- hafnium germanide Hf3Ge2 [P4/mbm, #127], Mn_Hf center (6-fold site), site fraction 1/18: PBEsol DOS within ~0.4 eV of EF 0.638 states/eV per atom, spin polarization P close to the Fermi level 0.33 %, total magnetic moment per cell 1.863 Bohr magnetons, highest spin magnetic moment among all atomic sites 2.780 Bohr magnetons
- eta-TiNi3 [P63/mmc]: LDA DOS within ~0.4 eV of EF 0.307 states/eV per atom
- intermetallic Sc3Pd4Ag [R-3m, #166], neutral Va_Sc center (14-fold site), 32 atoms per supercell: GAM DOS within ~0.4 eV of EF 0.642 states/eV per atom
- intermetallic Ni5Ag3 [Cmmm, #65]: LDA DOS within ~0.4 eV of EF 1.512 states/eV per atom, spin polarization P close to the Fermi level -36.70 %, highest spin magnetic moment among all atomic sites 0.414 Bohr magnetons, magnetocrystalline anisotropy energy (MAE, easy axis positive) 0.017 meV per atom, Ku 0.228 MJ/m³, element-resolved orbital moment for the most magnetic element 0.045 Bohr magnetons
- intermetallic Ti3Ni2Au3 [P-62m, #189]: HSE06 (remark: doubtful: the average over energy may be far from the value at the Fermi level itself, and can even change the other way) DOS within ~0.4 eV of EF 0.472 states/eV per atom
- gamma-VH2 [Fm-3m, #225]: r2SCAN DOS within ~0.4 eV of EF 0.492 states/eV per atom
- Si11C [P-4m2, #115], neutral Va_Si center (site 4 of 6), 48 atoms per supercell: GFN1-xTB (tight binding) DOS within ~0.4 eV of EF 0.261 states/eV per atom
- LiYMo3O8 [P3m1], neutral O vacancy (next to 1 Li), 26-atom cell: PBEsol DOS within ~0.4 eV of EF 0.076 states/eV per atom
- Ni3Si [Pm-3m], Pb substituting for Si, 1 in 8: r2SCAN+SOC DOS within ~0.4 eV of EF 0.628 states/eV per atom
- skutterudite EuFe4P12: r2SCAN DOS within ~0.4 eV of EF 0.377 states/eV per atom, spin polarization P close to the Fermi level 62.98 %, highest spin magnetic moment among all atomic sites 6.334 Bohr magnetons
- vanadium nickel silicide VNi2Si3 [R3m, #160], neutral Va_Ni center (next to 5 Si and 3 V), 24 atoms per supercell: r2SCAN+rVV10 DOS within ~0.4 eV of EF 0.477 states/eV per atom
- intermetallic Ba4Mg3 [Cmmm, #65], Pb_Mg center, site fraction 1/12: mBEEF DOS within ~0.4 eV of EF 1.265 states/eV per atom
- intermetallic Ti5V8 [R-3m, #166], neutral Va_V center (12-fold site), 52 atoms per supercell: r2SCAN DOS within ~0.4 eV of EF 1.387 states/eV per atom
- Ti3Rh4Au [R-3m], neutral Rh vacancy (14-fold site), 32-atom cell: HSE06 DOS within ~0.4 eV of EF 0.394 states/eV per atom
- intermetallic MgLaNi2Ga2 [P-3m1, #164], neutral Va_Ga center, 24 atoms per supercell: r2SCAN DOS within ~0.4 eV of EF 0.609 states/eV per atom
- intermetallic Ta5In [C2/m, #12]: HSE06 DOS within ~0.4 eV of EF 0.591 states/eV per atom
- RhHg2 [P4/mmm], neutral Hg-on-Rh antisite, 24-atom cell: HSE06 DOS within ~0.4 eV of EF 0.293 states/eV per atom
- Ti2AgAl3 [Amm2], neutral Ag vacancy, 36-atom cell: r2SCAN DOS within ~0.4 eV of EF 0.544 states/eV per atom, spin polarization P close to the Fermi level -7.71 %, total magnetic moment per cell 4.943 Bohr magnetons, highest spin magnetic moment among all atomic sites 0.636 Bohr magnetons
- marcasite-type RuN2, W_Ru center, site fraction 1/8: PBEsol DOS within ~0.4 eV of EF 0.371 states/eV per atom
- Nb9SeS8 [Cc], middle pair: HSE06 DOS within ~0.4 eV of EF 0.518 states/eV per atom
- Zr4SnSe5Te5 [P3m1, #156], neutral Sn_Te center (site 4 of 5), 45 atoms per supercell: rVV10 DOS within ~0.4 eV of EF 0.436 states/eV per atom
- La4Al3FeC4N4 [I-42m, #121]: rMS-RPBEl DOS within ~0.4 eV of EF 0.220 states/eV per atom, spin polarization P close to the Fermi level -56.80 %, highest spin magnetic moment among all atomic sites 1.907 Bohr magnetons
- intermetallic CaSc2In3 [P4/mmm, #123], La_Ca center, site fraction 1/4: BEEF-vdW DOS within ~0.4 eV of EF 0.726 states/eV per atom
- δ′-NbN, Ba_Nb center, site fraction 1/24: HSE06 DOS within ~0.4 eV of EF 0.175 states/eV per atom